Fe2Zn (P-3m1) / DFT (r2SCAN) / interband imaginary permittivity ε″ at 3 eV 13 / interband imaginary permittivity ε″ at 5 eV 5.6
La3Y3Au4 (Amm2) / DFT (r2SCAN) / density of states at the Fermi level with spin-orbit coupling 0.94 per eV per atom
Mg2InMoO6 (P1) / hybrid DFT (HSE06) / calculated E_gap 1.6 eV
NiRhPt (Cmcm) / DFT (r2SCAN) / Ni magnetic moment 1.05 μB / Rh magnetic moment 0.86 μB / Pt magnetic moment 0.40 μB
NiInO3 (Pnma) / hybrid DFT (HSE06) / calculated bandgap Eg for a single spin orientation 3.92 eV
Gd3ZrO (Pm-3m) / DFT (r2SCAN) / absolute value of eQV_zz/h at the zirconium nucleus 1.46 MHz / highest ν_NQR(Zr) 0.439 MHz / electric field gradient Vzz at O -0.43 ×10²¹ V/m² / oxygen electric field gradient (EFG) asymmetry parameter 0.00 / absolute value of eQV_zz/h at the oxygen nucleus 0.267 MHz / highest ν_NQR(O) 0.080 MHz
ordered Mg0.5Zn0.5Pt (I4/mmm) / DFT (r2SCAN) / ΔHf -0.8 eV atom⁻¹
β-selenium dioxide / r²SCAN+rVV10 shifted to the HSE06 gap / direct absorption edge (α = 1 μm⁻¹) 5.46 eV / calculated onset–gap separation (E_onset − E_gap) 0.27 eV / direct absorption edge (α = 10 μm⁻¹) 5.56 eV / direct contribution to the absorption coefficient at 589 nm 0.00 per μm / theoretical maximum power conversion efficiency of a 0.5 μm thick solar cell from direct absorption 0.0 %
K4Ac3BiO8 (R-3m) / DFT (r2SCAN) / K 3p electron count per atom (filled states) 5.9 / occupied K 3p band centre relative to the VBM -12.93 eV / Bi 6s electron count per atom (filled states) 1.8 / occupied Bi 6s band centre relative to the VBM -8.31 eV / Bi 6p electron count per atom (filled states) 1.4 / occupied Bi 6p band centre relative to the VBM -2.94 eV
Ag6AuIn2 (C2/m) / DFT (r2SCAN) / reflectivity at 450 nm 71 % / reflectivity at 550 nm 76 % / reflectivity at 633 nm 79 % / reflectivity at 650 nm 79 %
SrPdWO6 (P312) / r²SCAN shifted to the HSE06 gap / static refractive index n(0) 2.25 / electronic contribution to the dielectric constant 5.08 / RI at 589 nm 2.38 / birefringence Δn at long wavelengths 0.264 / refractive-index anisotropy at 589 nm 0.325 / Abbe number Vd 13
Cs3PdCl7 (P4/mbm) / r²SCAN+rVV10 / VB1–VB2 splitting 0.00 eV
Mg12Ga6Al (R-3) / DFT (r2SCAN) / σ_abs/V for a small spherical nanoparticle in water at λ = 400–700 nm 5.3 μm²/μm³ / σ_abs/V for a small spherical nanoparticle in water at λ = 700–1350 nm 1.5 μm²/μm³
C14H12CoN4O2 (C2/c) / r²SCAN+rVV10 / calculated E_gap 1.9 eV
TlMnVBr6 (C2) / r²SCAN+U+rVV10 / ⟨q_Bader⟩(Tl) 0.73 e / ⟨q_Bader⟩(Mn) 1.36 e / ⟨q_Bader⟩(V) 1.64 e / ⟨q_Bader⟩(Br) -0.62 e
Zn4Ta2O9 (Pbcn) / hybrid DFT (HSE06) / calculated smallest valence-to-conduction band separation at the same k-point 5.19 eV / calculated E_gap with SO coupling 5.03 eV / calculated direct band gap with SOC 5.18 eV